First-principles data

Q: What does r²SCAN+rVV10 with HSE06 band edges give for F-43m BeTe(110) on Pnnm InS(010)?
A: The valence band lineup (film measured from the substrate) is 0.61 eV and the conduction band lineup (film measured from the substrate) is 1.11 eV.

Task: estimate the HSE result for the InP(110)/CuInSe2(110) heterojunction.
Answer: valence band lineup (film measured from the substrate) -0.23 eV

Q: What does r²SCAN+rVV10 with HSE06 band edges give for the BAs(110)/PrN(100) heterojunction (remark: 4f levels left out)?
A: The valence band lineup (film measured from the substrate) is -0.65 eV and the conduction band lineup (film measured from the substrate) is 0.69 eV.

Q: What does r²SCAN+rVV10 with HSE06 band edges give for the As2S3(010)/MgTe2(110) heterojunction?
A: The valence band lineup (film measured from the substrate) is -0.85 eV and the conduction band lineup (film measured from the substrate) is 0.11 eV.